Calculated properties

compound & case & theory & remark & E$_{seg}$,min (from a bulk Ru substitutional site, negative if bound) [eV] \\
\hline
Re at the (11$\bar{2}$1)[1$\bar{1}$00] symmetric tilt grain boundary of hcp Ru & area per solute atom of 0.84 nm² & r2SCAN & this method missed its lab check & -0.03 \\